{"compound": "amorphous InGaZnO₄ with a surface OH density of 6.9 nm⁻²", "system": "N atom (in C12H29N3Ta; bonded to 2 C and Ta, and to Ga of the surface) of the adsorbed product of the step O-H* + Ta(NtBu)(NEt2)3 → O-Ta(NtBu)(NEt2)2* + HNEt2, surface coverage 0.86 nm⁻²", "method": "r2SCAN on r2SCAN+rVV10 geometries", "remark": "one small patch, and a learned potential made the glass; the surface is metastable, as it has a lower form; the product may have lower forms", "ground-state QTAIM charge of N [e]": -1.26, "Bader charge of N with the core hole (hole charge included) [e]": -1.19, "core-hole-induced increase in the adsorbate's Bader electron count (overestimates CT)": 0.27}